Simulation summary

formula	case	theory	remark	atomic binding energy to the surface, referenced to the atom in vacuum (positive if bound) [eV]
single Ta adatom on bare θ-TaN(0001), ending in Ta	before reaction with the surface	PBEsol	the same calculation in r2SCAN+rVV10 missed its lab check	7.35
lone molybdenum adatom on monolayer MoS2	before reaction with the surface	r2SCAN+rVV10	this method missed its lab check	1.16
a single Ti adatom on Si(100)-(2×1), with one H on each dimer atom	including any reaction with the surface	r2SCAN+rVV10	this method missed its lab check; an atom lies within the surface; it reacts with the surface, and a lower structure may well be missing	3.00
lone cobalt adatom on otherwise adsorbate-free β-Si3N4(0001)	before reaction with the surface	r2SCAN+rVV10	this method missed its lab check; the surface is metastable, as it has a lower form	4.59